First-principles data

layered hexagonal (held flat) AlN with Mg on 16.7% of the cation sites and Zr on 16.7% of the cation sites (clamped to the wurtzite phase's (0001) plane at 0% biaxial strain, one quasi-random Al32Mg8Zr8N48 cell) was studied in r²SCAN+rVV10, where its CN_eff(N) equals 3.6 and its mean bond length around N equals 1.895 Å.